HSE06 run on Sr4Zr3Ti3O16 [C2] finished: theoretical band gap = 3.71 eV
r2SCAN run on Nb15VMn16 [Fm-3m, No. 225] finished: magnetic moment = 0.00 μB per atom
r2SCAN+rVV10 run on K2AgSbS4 [I-4] finished: formation energy = -0.76 eV per atom
the study of adsorption in BEEF-vdW (on RPBE's structures) run on YRh3 [R-3m, No. 166], (0001) facet, slab: large finished: spread of the adsorption energy of H over BEEF-vdW's ensemble = 0.06 eV, spread of the adsorption energy of CH3 over BEEF-vdW's ensemble = 0.12 eV, spread of the adsorption energy of H less that of CH3 over BEEF-vdW's ensemble = 0.07 eV
HSE06 run on MgZnGa2S5 [P3m1, No. 156] finished: theoretical least direct gap = 0.36 eV, density = 3.38 g/cm³, energy above competing phases = 79 meV/atom
RPBE run on Ni11OsP4 [P1], (010) surface finished: adsorption energy of N by RPBE = 0.27 eV, adsorption energy of O by RPBE = 0.52 eV, adsorption energy of N less that of O by RPBE = -0.25 eV
r2SCAN run on Ru3Nb4O14 [P4_2/mnm, No. 136], (102) facet finished: work function = 5.20 eV
r2SCAN run on LaMg2Zn4 [I4/mmm, No. 139], (101) facet (remark: perhaps lowered by a distortion) finished: surface energy = 0.88 J/m²
HSE06+D3 run on LiCuMgSnS4 [I-4, No. 82] finished: volume = 20.4 Å³ per atom
r2SCAN run on Sr3Pd2O5 [Immm, No. 71] finished: magnetic moment = 0.00 μB per atom
DD-r2SCANH run on Al3O4(OH) [C2, No. 5] finished: excess of the least direct gap over the band gap by DD-r2SCANH = 0.00 eV
r2SCAN run on PtGa [P63/mmc] finished: bulk modulus = 159 GPa
r2SCAN run on Hf12ZrN7 [R-3] finished: formation energy = -1.33 eV per atom
r2SCAN+rVV10 run on Ca7Cd4Sb4Te5 [P-3m1, No. 164], neutral Te vacancy defect finished: change of the net moment by a vacancy = 0.00 μB
r2SCAN run on LuHfN2 [R-3m, No. 166] finished: shear modulus = 179 GPa, Young's modulus = 429 GPa
r2SCAN run on PdPtSe2 [P4_2/mmc, No. 131] finished: shear modulus = 20 GPa, Young's modulus = 55 GPa